Ti2Ta5W2Hg2B16 (R-3m, #166) by DFT (r2SCAN) => ρ_calc 11.85 g/cm3, ΔE vs. competing phases 96 meV per atom, cohesive energy per atom 6.74 eV per atom, DOS at the Fermi level 0.26 per eV per atom
NaSr4SiS4 (Pban) by DFT (r2SCAN) => ρ_calc 3.28 g/cm3, ΔE vs. competing phases 25 meV per atom, cohesive energy per atom 4.43 eV per atom